First-principles data

PBEsol predicts that chalcopyrite copper indium diselenide has an a-axis length of 5.755 Å, a unit-cell parameter c of 11.58 Å, a calculated density of 5.823 g/cm3 and an average distance from each atom to its closest neighbor of 2.446 Å. As measured, it has a = 5.782 Å (chalcopyrite) and a density of 5.65 g/cm³ (chalcopyrite). PBEsol predicts that WMo in R-3m (at 3 GPa) has an a-axis length of 2.960 Å, a unit-cell parameter c of 12.46 Å, a calculated density of 14.75 g/cm3, an average distance from each atom to its closest neighbor of 2.689 Å, a minimum first-shell coordination distance d_min of W of 2.689 Å and a d_max from W to its first coordination shell of 2.960 Å. LDA gives ordered Mg0.25Zn0.75O in P3m1 (+0.8% axial strain in the [1-100] direction) an a-axis length of 3.230 Å, a unit-cell parameter c of 10.22 Å, a calculated density of 5.145 g/cm3, an average distance from each atom to its closest neighbor of 1.952 Å, a minimum first-shell coordination distance d_min of O of 1.942 Å and a d_max from O to its first coordination shell of 1.964 Å. rev-vdW-DF2 gives ordered Hg0.5Zn0.5Te in C2/m an a-axis length of 7.746 Å, a b lattice parameter of 4.473 Å, a unit-cell parameter c of 14.43 Å, a calculated density of 6.924 g/cm3, an average distance from each atom to its closest neighbor of 2.772 Å and an interaxial angle β in the conventional cell of 90.14 degrees. PBEsol predicts that AgCuInPt3 in P-6m2 (P = 2.5 GPa) has an a-axis length of 4.436 Å, a unit-cell parameter c of 5.439 Å, a calculated density of 15.62 g/cm3, an average distance from each atom to its closest neighbor of 2.594 Å and a mean radius of the first coordination shell around the platinum site of 2.848 Å. PBE+U predicts that Bi4F6Ni3O6 in I-43m has an a-axis length of 8.302 Å. PBE gives HfNbO6Sr2 in P4/mmm (+1.5% axial strain in the [001] direction) an a-axis length of 5.783 Å, a unit-cell parameter c of 4.161 Å, a calculated density of 6.474 g/cm3, an average distance from each atom to its closest neighbor of 2.212 Å, a minimum first-shell coordination distance d_min of Sr of 2.892 Å and a d_max from Sr to its first coordination shell of 2.917 Å. PBEsol gives ordered Sn0.5Ge0.25Si0.25 in P-4m2 an a-axis length of 4.282 Å, a unit-cell parameter c of 6.051 Å, a calculated density of 5.061 g/cm3 and an average distance from each atom to its closest neighbor of 2.614 Å. PBEsol predicts that Au3Ga3Hf2 in Amm2 (-0.8% axial strain in the [001] direction) has an a-axis length of 4.638 Å, a b lattice parameter of 5.963 Å, a unit-cell parameter c of 9.906 Å, a calculated density of 14.03 g/cm3, an average distance from each atom to its closest neighbor of 2.811 Å and a minimum first-shell coordination distance d_min of Ga of 2.806 Å. PBEsol gives 15R-zinc sulfide in R3m an a-axis length of 3.785 Å, a unit-cell parameter c of 46.45 Å, a calculated density of 4.210 g/cm3, an average distance from each atom to its closest neighbor of 2.319 Å and a shortest Zn nearest-neighbor distance of 2.318 Å. As measured, it has a = 3.82, c = 46.8 Å (15R, hexagonal axes). As measured, ZnS (phase not stated) has a density of 4.09 g/cm³ (298 K, CVD). r2SCAN predicts that CoNi3Si8 in Pmmm ((001)-plane biaxial strain: -0.75%) has an a-axis length of 3.762 Å, a b lattice parameter of 5.275 Å, a unit-cell parameter c of 7.623 Å, a calculated density of 5.046 g/cm3, an average distance from each atom to its closest neighbor of 2.294 Å and a minimum first-shell coordination distance d_min of Ni of 2.298 Å. PBEsol predicts that NaCl-type silver chloride has an a-axis length of 5.445 Å, a calculated density of 5.898 g/cm3, an average distance from each atom to its closest neighbor of 2.722 Å and a shortest Ag nearest-neighbor distance of 2.722 Å. Experimentally, it has a = 5.55 Å (cubic) and a density of 5.56 g/cm³ (cerargyrite, given as specific gravity). PBEsol gives Ge7C in C2/m (+2.25% biaxial strain in the (001) plane) an a-axis length of 12.83 Å, a b lattice parameter of 7.814 Å, a unit-cell parameter c of 9.092 Å, a calculated density of 5.278 g/cm3, an average distance from each atom to its closest neighbor of 2.197 Å and a minimum first-shell coordination distance d_min of C of 2.045 Å. LDA predicts that GeO6SiSn in P2 has an a-axis length of 5.327 Å, a b lattice parameter of 5.963 Å, a unit-cell parameter c of 5.451 Å, a calculated density of 3.438 g/cm3, an average distance from each atom to its closest neighbor of 1.682 Å and an interaxial angle β in the conventional cell of 118.4 degrees. r2SCAN gives Ga2BP3 in Imm2 (at 5 GPa) an a-axis length of 3.549 Å, a b lattice parameter of 10.74 Å, a unit-cell parameter c of 5.142 Å, a calculated density of 4.120 g/cm3, an average distance from each atom to its closest neighbor of 2.085 Å and a minimum first-shell coordination distance d_min of B of 1.955 Å. PBEsol predicts that rock-salt tin telluride (P = 6 GPa) has an a-axis length of 6.078 Å, a calculated density of 7.288 g/cm3, an average distance from each atom to its closest neighbor of 3.039 Å, a minimum first-shell coordination distance d_min of Sn of 3.039 Å, a d_max from Sn to its first coordination shell of 3.039 Å and a volumetric change of -9.641 %. In experiments on SnTe (cubic, Fm-3m) at ambient pressure, the density is 6.451 g/cm³ (single crystal, 250 K). In experiments on SnTe (fcc, Fm-3m) at ambient pressure, a = 6.313 Å (298 K).